First-principles data

Within PBE0-D3(BJ), the gas-phase reaction GeCl2(NH2)2 → GeCl(NH2)2 + Cl is found to have a Ge-Cl bond length to the leaving ligand in the reactant of 2.148 Å, a cumulative Wiberg-Mayer bond order of the leaving ligand to the remaining fragment of 0.83, an inverse compliance constant of the breaking bond of 240 N/m, an atoms-in-molecules (AIM) charge on the leaving ligand in the reactant of -0.57 e and a ΔE_elec for dissociation into unrelaxed fragments of 409 kJ mol⁻¹.
Within PBE0-D3(BJ), the gas-phase reaction GeMeCl3 → GeMeCl2 + Cl is found to have a Ge-Cl bond length to the leaving ligand in the reactant of 2.133 Å, a cumulative Wiberg-Mayer bond order of the leaving ligand to the remaining fragment of 0.88, an inverse compliance constant of the breaking bond of 255 N/m, an atoms-in-molecules (AIM) charge on the leaving ligand in the reactant of -0.54 e and a ΔE_elec for dissociation into unrelaxed fragments of 398 kJ mol⁻¹.
the gas-phase reaction GeFCl3 → GeFCl2 + Cl was studied in PBE0-D3(BJ), where its Ge-Cl bond length to the leaving ligand in the reactant equals 2.103 Å, its cumulative Wiberg-Mayer bond order of the leaving ligand to the remaining fragment equals 0.92, its inverse compliance constant of the breaking bond equals 289 N/m, its atoms-in-molecules (AIM) charge on the leaving ligand in the reactant equals -0.49 e and its ΔE_elec for dissociation into unrelaxed fragments equals 379 kJ mol⁻¹.
Within PBE0-D3(BJ), the gas-phase reaction GeCl3(NEt2) → GeCl2(NEt2) + Cl is found to have a Ge-Cl bond length to the leaving ligand in the reactant of 2.147 Å, a cumulative Wiberg-Mayer bond order of the leaving ligand to the remaining fragment of 0.83, an inverse compliance constant of the breaking bond of 234 N/m, an atoms-in-molecules (AIM) charge on the leaving ligand in the reactant of -0.55 e and a ΔE_elec for dissociation into unrelaxed fragments of 378 kJ mol⁻¹.
Within PBE0-D3(BJ), the gas-phase reaction GeH3Cl → GeH3 + Cl is found to have a Ge-Cl bond length to the leaving ligand in the reactant of 2.154 Å, a cumulative Wiberg-Mayer bond order of the leaving ligand to the remaining fragment of 0.89, an inverse compliance constant of the breaking bond of 247 N/m, an atoms-in-molecules (AIM) charge on the leaving ligand in the reactant of -0.58 e and a ΔE_elec for dissociation into unrelaxed fragments of 408 kJ mol⁻¹.